Calculated properties

DFT (r2SCAN) run on ThSiSe (I4/mmm), (101) surface, ending in half a plane of Si over Se finished: work function = 4.3 eV